According to PBEsol, BeAg2SiTe4 (space group I-4) has a bulk modulus of 54 GPa.